First-principles data

compound  space group  system  method  remark  result
Si(100)-(2×1):H with one H bonded to each Si of every dimer  -  band of the antisymmetric C-H stretch of CH3 bonded to C (4 modes per cell) at the reacting site after the step Si-H* + Hf(MeCp)2Me(OMe) → Si-Hf(MeCp)2(OMe)* + CH4, A_cell = 1.2 nm²  r2SCAN+rVV10  not checked against measurements; the product may have lower forms  IR intensity per cell with the field normal to the surface 6.8 km/mol
gaseous RuH(CO)4  -  name: tetracarbonylhydridoruthenium  binary-encounter-Bethe (BEB) theory on G0W0 levels//ωB97X-D3(BJ)  not checked against measurements  total electron-impact ionization cross section Q_ion(50 eV) 16.0 Å²; total electron-impact ionization cross section Q_ion(70 eV) 17.6 Å²; total electron-impact ionization cross section Q_ion(100 eV) 17.8 Å²; total electron-impact ionization cross section Q_ion(200 eV) 15.0 Å²; total electron-impact ionization cross section Q_ion(500 eV) 9.30 Å²; total electron-impact ionization cross section Q_ion(1000 eV) 5.76 Å²
bare A face of InP(111) reconstructed with 2×2 periodicity  -  reaction GaCl3(g) → GaCl2* + Cl* (dissociative adsorption; GaCl2 goes to the P atom and Cl to the In atom) at two bonded surface atoms (bare In and bare P), lateral cell area of 1.80 nm²  transition-state theory on ωB97M-V//r2SCAN+rVV10  r2SCAN+rVV10 missed its lab check on barriers  log₁₀ of the first-order rate constant for reaction from the adsorbed state, in s⁻¹, at 400 °C 11.0; log₁₀ of the first-order rate constant for reaction from the adsorbed state, in s⁻¹, at 550 °C 11.3; log₁₀ of the first-order rate constant for reaction from the adsorbed state, in s⁻¹, at 700 °C 11.4
adsorbate-free Pt(111)  -  surface Pt atom (bonded to 9 Pt, and to Cl of the adsorbate; level with the adsorbate-free surface's top heavy atom) beside reacted SiHCl3 (split into Cl3Si (on Pt) and H (on Pt)), adsorbate coverage of 0.94 per nm²  PBEsol ΔSCF on r2SCAN+rVV10 geometries  its lab check passed, but had no case like this; other products may be lower  Pt 4f7/2 BE (vs. EF, one-point calibration to experiment) 70.85 eV; Pt 4f7/2 core-level shift with respect to the substrate line -0.21 eV
reaction Ni(EtCp)2* → Ni(EtCp)* + (EtCp)* on Ni/Si-terminated NiSi(111) precovered with 1.3 (EtCp) per nm²  -  lateral cell area: 1.54 nm²  optB88-vdW//rev-vdW-DF2  the same calculation in rev-vdW-DF2 missed its lab check on clean surfaces' barriers; DFT didn't follow the whole path; the clean surface's cell may differ in width; the clean surface's value is doubtful  change in transition-state energy from the clean surface, with both energies relative to the gas 0.51 eV
m-HfO₂  -  Nb–S defect pair (Nb_Hf–S_O), charge -1, spin 1, on the O site with 3 Hf at a mean 2.08 Å, about C1 symmetry, nucleus: S with 1 Nb at 2.34 Å, 3 Hf at 2.37 to 3.06 Å and 1 O at 2.69 Å, part of the defect, 2.34 Å from the atom with the most spin  PBEsol on HSE06 geometries  -  e²Qq/h of ³³S -7.37 MHz; spin-up minus spin-down electron count in the atom's Voronoi cell 0.062 electrons
tetragonal SrTiO₃  -  Pd replacing Ti, charge state -1, total spin 1/2, approximate point group C1  r2SCAN on HSE06 geometries  some of the distortion may be the host's own  integrated spin density summed over all O sites 0.29 electrons; integrated spin density summed over all Pd sites 0.61 electrons; integrated spin density summed over all Sr sites -0.01 electrons; integrated spin density summed over all Ti sites 0.10 electrons
Si–Br bond-breaking reaction of Si(SiH₃)₃–Br, a cluster model for Si following halogen-based etching, with HF₂⁻(aq)  -  1 M etchant, 4 more waters treated explicitly, associative channel  r2SCAN-D4/SMD//B3LYP-D4  this method missed its lab check; rough, as its top isn't a saddle  ΔG‡ at 25 °C (maximum rise in G from the reactants or any prior minimum) 23.2 kJ/mol; log10 of the per-bond transition state theory rate in s⁻¹ at 25 °C in 1 M etchant 8.7
6-cation-layer rutile (P42/mnm) SnO₂(100) slab in vacuum  -  2×1 periodicity, each surface with 1 × (3 O swapped for 2 N) per 30 Å² cell  r2SCAN+rVV10  not checked against measurements  cation interlayer distance d_1,2, counted from the surface and averaged over the two sides of the slab 2.270 Å; cation interlayer distance d_2,3, counted from the surface and averaged over the two sides of the slab 2.396 Å; cation interlayer distance d_3,4, counted from the surface and averaged over the two sides of the slab 2.377 Å
Si–H hydrolysis step for SiH₂(SiH₃)-H in water, facilitated by NH₃ (silicon cluster model)  -  1 M etchant, 3 more waters treated explicitly, associative channel  LC-ωPBE-D3(BJ)/SMD//B3LYP-D4  this method missed its lab check; the change with temperature is unreliable  log10 of the per-bond transition state theory rate in s⁻¹ at 80 °C in 1 M etchant -1.8
an O vacancy holding one H in amorphous In-Hf oxide (In:Hf = 5:1)  -  mean over sites  r2SCAN + transition-state theory  a learned potential made the glass; not checked against measurements; in r2SCAN it would probably ionise first at some sites  log10(k/s⁻¹) of the lowest-barrier metal-to-metal H hop at 100 °C, q = +1 -3.6; log10(k/s⁻¹) of the lowest-barrier metal-to-metal H hop at 250 °C, q = +1 1.0; log10(k/s⁻¹) of the lowest-barrier metal-to-metal H hop at 400 °C, q = +1 3.6
the aqueous equilibrium [Ti(H2O)6]³⁺ + C2H3O2⁻ ⇌ [Ti(C2H3O2)(H2O)5]²⁺ + H2O  -  ligand, in any protonation state: acetate  PBE0-D3(BJ)/SMD//B3LYP-D4 with no outer waters  the same calculation in ωB97M-V/SMD missed its lab check; the method's mean absolute error on like measurements is 10.0 log units  log stability constant (log₁₀ K) at 25 °C 14.2
transition state for the gas-phase ligand-exchange reaction ReF₆ + AlH₃ → ReHF₅ + AlH₂F  -  doublet path, step 1 of 2  ωB97X-D3(BJ)  -  r_Al–F (bond formed during the reaction) 1.99 Å; Mayer bond index of the Al-F bond that the reaction creates 0.33
a Ga vacancy near the interface of SiO2 on the polar faces of GaN  -  3.3 Å into the GaN from interface 1, the Ga face, (0001), of GaN against SiO2, at a site bonded to 4 N, Fermi level at the VBM of GaN, against α-Ga  HSE06 hybrid DFT  one site in one model; a hybrid's energy for a metal is a doubtful reference; not checked against measurements  ΔHf (q = 0) 7.43 eV; ΔHf (q = -1) 8.53 eV
SiO₂(101) (α-cristobalite, 4.9 single silanols/nm²)  -  band of the O-H stretch of OH bonded to Hf (the 2nd highest in wavenumber of 3 such; one mode per cell) at the reacting site after the step O-HfCl(OH)2* + H2O → O-Hf(OH)3* + HCl (earlier: HfCl4 binds at O-H and loses Cl as HCl, then H2O replaces the grafted group's Cl with OH, releasing HCl (twice)), A_cell = 1.6 nm²  rev-vdW-DF2  not checked against measurements; the product may have lower forms  IR intensity per cell with the field normal to the surface 0.7 km/mol
amorphous indium-zinc oxide (5:1 In:Zn)  -  O atom (bonded to 3 In and 1 Zn at 1.97 to 2.30 Å), quenched sample no. 5, free of defects  r2SCAN with semicore states  such values missed their lab check; a learned potential made the glass  nuclear quadrupole coupling constant C_Q of ¹⁷O -2.02 MHz
a-HfSiO₄  -  reaction Hf-O + H2S → Hf-SH + H-O of one molecule with one Hf-O bond, attack on Hf bonded to 6 O, cleaving one typical 2.06 Å bond to O that links 3 Hf, at 111° and 115° to that bond  r2SCAN+rVV10  a learned potential made the glass; the attacked bond doesn't fully break  calculated Eg(Γ) at the transition state 3.71 eV; calculated zone-centre energy gap of the cell at the product geometry 3.61 eV
splitting of surface-bound SiI₃CH₃ into surface-bound SiI₂CH₃ and one iodine adatom on the silicon/titanium-terminated (131) face of C54 TiSi₂ (a-axis shortest, c-axis longest)  -  -  harmonic transition-state theory on RPBE//rev-vdW-DF2  an adsorbate has partly split; it probably has a faster way to split; further bonds break past the saddle  log10 of the forward rate constant in s⁻¹ at 200 °C 12.2; log10 of the forward rate constant in s⁻¹ at 300 °C 12.3; log10 of the forward rate constant in s⁻¹ at 400 °C 12.3
Al,H-codoped t-Hf₀.₅Zr₀.₅O₂ (P42/nmc) with 3.12% Al on the cation sublattice and 1.56% H on the anion sublattice  -  zero pressure, one Zr₁₆Hf₁₅AlO₆₃H SQS  r2SCAN+rVV10  not checked against measurements; the cell is held, and may deform if free  average high-frequency dielectric constant ε∞ 4.91
theta-Al₂O₃  -  N–H defect pair (N_O–Hᵢ), charge -1, spin 1/2, on the O site with 3 Al at a mean 1.83 Å, about Cs symmetry, nucleus: Al with 4 O at 1.78 to 1.84 Å, 2.18 Å from the atom with the most spin, mean of 2 alike  r2SCAN on HSE06 geometries  this charge is never the stable one  ²⁷Al quadrupolar coupling constant 3.44 MHz; spin-up minus spin-down electron count in the atom's Voronoi cell 0.132 electrons
O vacancy next to 2 substitutional N on 2 neighboring O sites, near the interface of amorphous SiO₂ on amorphous InGaZnO₄  -  z = 0.7 Å into amorphous InGaZnO₄, with z = 0 at interface 2  HSE06 hybrid DFT  one site in one model; its depth differs with its charge; this method missed its lab check  Et − Ev (+2/+1), a-InGaZnO₄ 0.98 eV
decomposition HCOOH* → HCO* + OH* at 1.9 (Cp) nm⁻² precoverage on Rh(111)  -  lateral cell area: 1.57 nm²  harmonic transition-state theory on r2SCAN+rVV10//rev-vdW-DF2  the same calculation in rev-vdW-DF2 missed its lab check on clean surfaces' barriers; any barrier to entering the layer is left out; the slab's lower magnetic state isn't used  log10(sr) at 300 °C, with sr the reactive sticking coefficient without blocking by the layer 0.0
Ni(CH2CHCH2)Cp adsorbed on Ni-terminated δ-Ni2Si(100) (axes b < a < c) precovered with 13.4 Si per nm²  -  lateral cell area: 1.05 nm²  rev-vdW-DF2  -  net charge of the adsorbed species by Bader analysis -0.65 e; adsorption-induced work function change -0.91 eV; maximum harmonic vibrational wavenumber of the adsorbate 3152 1/cm
HfZrO4  Pc  N on O's site next to Sr on Hf's site, polar orthorhombic phase, Hf and Zr in alternate (001) planes, charge +2, spin 1/2, on the O site with 2 Hf and 1 Zr at a mean 2.11 Å, about C1 symmetry, nucleus: Zr with 6 O at 1.99 to 2.48 Å and 1 N at 2.23 Å, 2.23 Å from the atom with the most spin  DD-PBE0 on HSE06 geometries  the isotropic part is numerically unsure by about 3 MHz; the isotropic part lacks core polarization  isotropic hyperfine parameter a for zirconium-91 -18.2 MHz